Simulation summary

wurtzite AlN containing 8.33 at.% scandium relative to total cations, (0001)-oriented film at +1% epitaxial strain, biaxial, one Al44Sc4N48 special quasirandom structure, uniform switching through the hexagonal layered (h-BN-type) phase | HSE06 on r2SCAN+rVV10 geometries (remark: not checked against measurements) | ferroelectric switching energy barrier: 301.8 meV per formula unit